Within PBE+D3(BJ), As substituting for S in HfSSe (P3m1) (1 in 9) is found to have a computed largest gap near EF of 0.207 eV and a computed E_LUMO − E_HOMO of 0.000 eV.

A substitutional molybdenum impurity at the indium site (MoIn) in indium gallium oxide InGaO3 (R32) (1 out of 8) was studied in GGA-PBEsol (remark: doubtful), where its largest single-site spin moment (m_max) equals 2.238 Bohr magnetons.

A neutral gallium-on-aluminum antisite (GaAl) (site 2 of 4) in gallium aluminum phosphide Ga3Al4P7 (R3m) (42-atom supercell, referenced to the pure elements) was studied in r²SCAN (remark: doubtful: it includes the strain energy of another functional's geometry), where its E_form equals 0.44 eV.

Within GGA-PBE, a thin film exposing the (110) face of LiAg intermetallic (t ≈ 11 Å, outermost Li atoms replaced with Mn) is found to have a N(E) within ~0.2 eV of EF of 0.501 states/eV per atom, a spin polarization P close to the Fermi level of -38.94 % and a largest single-site spin moment (m_max) of 4.025 Bohr magnetons.